Simulation summary

- NbCrMo in Imma: DFT (PBEsol) formation energy 0.06 eV atom⁻¹
- Sc₂PAs in P4/mmm, selenium replacing arsenic (Se_{As}), on 1 of 8 sublattice sites: hybrid DFT (HSE06) average DOS within approximately ±0.4 eV of the Fermi level 0.111 states/eV per atom
- PtAu₃, slab cut parallel to the (112̄0) plane, approx. thickness: 7 Å, orientation: {110} (parent cubic basis), substitution: Pd for outermost Au: DFT (PBEsol) average nearest-neighbor distance 2.672 angstrom, out-of-plane distance between the outermost atoms 5.391 angstrom, distance from a substituent to the closest unsubstituted atom of the slab 2.684 angstrom
- In6SSe8 in Cm, neutral Se vacancy (site 3 of 8), 45-atom cell: r²SCAN+D3(BJ) (remark: doubtful: the cells may differ in a second way, such as a distortion that only some of them made, so their differences needn't come from the stated change) avg. 1NN radial relaxation around the defect (+ outward, − inward) -0.240 angstrom